In4Ga2PAs5 (C2), +1.5% biaxial strain in the (001) plane; GGA-PBEsol; maximum first-shell As–neighbour separation r_max: 2.635 Å; out-of-plane strain ε_⊥ for the (001) orientation: -1.620 %
GaAlNAs (Pmm2, orthorhombic); GGA-PBE; maximum first-shell As–neighbour separation r_max: 2.410 Å
InGa3As3Sb (Cm, monoclinic), +3% [001] uniaxial strain; r²SCAN; maximum first-shell As–neighbour separation r_max: 2.634 Å; average strain perpendicular to the loading direction: -0.665 %
Ga3Al3N4As2 (Pmm2, orthorhombic), +1% [010] uniaxial strain; r²SCAN; maximum first-shell As–neighbour separation r_max: 2.361 Å; average strain perpendicular to the loading direction: -0.305 %
Sc2Ta2GaAs (F222), +1.6% biaxial strain in the (010) plane; GGA-PBE; maximum first-shell As–neighbour separation r_max: 2.826 Å; out-of-plane strain ε_⊥ for the (010) orientation: -1.103 %
In3PAsSb (Cm), +0.75% biaxial strain in the (001) plane; GGA-PBE; maximum first-shell As–neighbour separation r_max: 2.702 Å; out-of-plane strain ε_⊥ for the (001) orientation: -0.647 %
As3N5 (Imm2, orthorhombic); r²SCAN; maximum first-shell As–neighbour separation r_max: 1.884 Å
anduoite (RuAs2), (001)-plane biaxial strain: +0.8%; GGA-PBEsol; maximum first-shell As–neighbour separation r_max: 2.515 Å; out-of-plane strain ε_⊥ for the (001) orientation: -0.423 %
Ga3AlAs3Sb (Cm), +5.4% shear strain between [010] and [100]; GGA-PBEsol (remark: doubtful); maximum first-shell As–neighbour separation r_max: 2.500 Å
InAlAsP (Pmm2, orthorhombic), +2% [100] uniaxial strain; GGA-PBE; maximum first-shell As–neighbour separation r_max: 2.646 Å; average strain perpendicular to the loading direction: -0.523 %
GaAl2As3 (Imm2, orthorhombic), under 1.5 GPa; GGA-PBEsol; maximum first-shell As–neighbour separation r_max: 2.444 Å; ΔV/V_0: -1.983 %
Sn6As3I2Cl (C2/m, monoclinic), under 1 GPa; GGA-PBE; maximum first-shell As–neighbour separation r_max: 2.949 Å; ΔV/V_0: -2.586 %
LaFe2AsN (Cmcm, orthorhombic), (100)-plane biaxial strain: +1%; GGA-PBEsol; maximum first-shell As–neighbour separation r_max: 2.438 Å; out-of-plane strain ε_⊥ for the (100) orientation: -0.875 %
In2GaAlP2As2 (Pm), +1.2% biaxial strain in the (010) plane; GGA-PBE; maximum first-shell As–neighbour separation r_max: 2.690 Å; out-of-plane strain ε_⊥ for the (010) orientation: -0.714 %
Ga4As3Bi (Pmm2), -1.5% biaxial strain in the (001) plane; r²SCAN; maximum first-shell As–neighbour separation r_max: 2.481 Å; out-of-plane strain ε_⊥ for the (001) orientation: 1.270 %
InAlAsSb (Pm, monoclinic), +1.5% [100] uniaxial strain; r²SCAN; maximum first-shell As–neighbour separation r_max: 2.723 Å